## Al2O3-covered, arsenic-terminated GaAs(001), O atom (bonded to 2 Al at 1.66 to 1.67 Å with an angle of 167°; 4.7 Å into the amorphous Al2O3 from the interface) in a stack
PBEsol ΔSCF on HSE06 geometries results
remark: atoms' shifts narrowly missed their lab check; one small model of the interface
O 1s core-electron binding energy shift (ΔCEBE), with the a-Al2O3 interior average set to zero: -1.06 eV
initial-state O 1s core-level shift with respect to the average line position inside the a-Al2O3: -1.04 eV
final-state (relaxation) component of the O 1s chemical shift referenced to the mean peak position inside the amorphous Al2O3: -0.02 eV

## amorphous In-Ga-Zn oxide (In:Ga:Zn = 2:1:2), O atom (neighbours Zn at 1.94 Å (which has 4 O), Ga at 1.96 Å (5 O), Zn at 2.03 Å (6 O), Zn at 2.07 Å (5 O)), defect-free, quenched sample 3
r²SCAN ΔSCF results
remark: not checked against measurements; a learned potential made the glass
O 1s core-level shift (CLS) from the mean O binding energy in the pristine film: -0.17 eV